DFT results

H interstitial in amorphous In-Zn-O (In:Zn = 1:5), independent structural model 1 with 150 atoms by r2SCAN + transition-state theory (remark: a learned potential made the glass; the activation energy is too high, to judge by measurements) → log10 of the diffusivity's Arrhenius prefactor in cm²/s (charge +1, 100 to 400 °C) -0.9
H at an interstitial site in low-density amorphous InGaZnO4, ρ = 5.53 g cm⁻³, independent structural model 8 with 168 atoms by HSE06 + transition-state theory with r2SCAN prefactors (remark: a learned potential made the glass; the activation energy is too high, to judge by measurements) → log10 of the diffusivity's Arrhenius prefactor in cm²/s (charge +1, 100 to 400 °C) -1.2